Calculated properties

At the r2SCAN level, MgCoNi3O8 (space group R-3m, no. 166) (+1.5% biaxial strain in the (11-20) plane) shows a cell parameter a of 5.623 Å, a lattice parameter c of 14.74 Å, a volumetric mass density of 4.832 g cm⁻³, an average nearest-neighbor distance of 1.898 Å, a shortest bond length from Mg to its first coordination sphere of 2.144 Å and a maximum distance from Mg to its first-shell neighbors of 2.168 Å.

According to PET-MAD-S 1.6 (machine-learned potential), BiO2 (space group C2/c, no. 15) (+3% biaxial strain in the (001) plane) has an elastic strain energy of 12.33 meV per atom and an average in-plane stress (σxx + σyy)/2 (tensile > 0) of 4.500 GPa.

According to r2SCAN, KAgH3 (space group I4/mmm, no. 139) has a reciprocal of the direction-averaged inverse hole effective mass of 0.201 m_0, a VRH shear modulus G of 14.67 GPa, an E_VRH of 35.65 GPa, a stiffness matrix element C11 of 44.56 GPa and a stiffness matrix element C12 of 3.77 GPa.

At the LDA level, Nb3ReS8 (space group P-6m2, no. 187) shows a calculated E_gap of 0.00 eV.

At the r2SCAN+SOC level, NbWMn4 (space group P-3m1, no. 164) (+2% biaxial strain in the (0001) plane) shows a calculated E_gap of 0.00 eV.

According to r2SCAN, WGe2 (space group I4/mmm) has a density of states N(E) averaged over approximately EF ± 0.2 eV of 0.210 states/eV per atom, a mean magnitude of the group velocity on the Fermi surface of 4.675 10⁵ m/s and a total energy with respect to the P6222 structure of -94.94 meV per atom.

According to PET-OMat-S (machine-learned potential), In5GaAlP7 (space group R3m, no. 160) (remark: without LO-TO splitting) has a highest phonon wavenumber at q = 0 (without LO–TO splitting) of 427 cm^-1.

According to vdW-DF-cx, SnZnSe2 (space group P3m1, no. 156) has a CBM effective mass of 0.11 m_0.

According to r2SCAN, MnRuBi3 (space group Cmmm, no. 65) has a volumetric mass density of 10.10 g cm⁻³, an average nearest-neighbor distance of 2.771 Å, a cell parameter a of 8.650 Å, a length of lattice vector b of 14.12 Å, a lattice parameter c of 4.217 Å and a ⟨d⟩ from the Ru site to its 9 NNs of 2.784 Å.

At the r2SCAN+D3(BJ) level, C2H6Te6 (space group P21/c, no. 14) shows a formation enthalpy of 0.45 eV per atom.

At the PBEsol level, Pb3SnSe2Te2 (space group P4/mmm, no. 123) (-0.75% uniaxial strain along [110]) shows an elastic strain energy of 0.759 meV per atom and a uniaxial normal stress (compression negative) of -1.057 GPa.

At the MS0 level, NiGe4 (space group P3121, no. 152) shows a density of states N(E) averaged over approximately EF ± 0.4 eV of 0.375 states/eV per atom.